Ca2CN2H2 (No. 164) by AM05 -> bulk modulus 57 GPa
LaNiO3 (No. 74) by r2SCAN -> ΔHf -2.5 eV atom⁻¹
CAuClSe (No. 63), ε_biax = -1% in the (010) plane by r2SCAN+D3(BJ) -> calculated bandgap energy 1.9 eV
Sn2Ge2SSe3 (No. 139), at p = 4 GPa by r2SCAN -> cell parameter a 5.655 angstrom, c-axis lattice parameter 11.36 angstrom, ρ_calc 5.955 g/cm3, mean NN distance 2.807 angstrom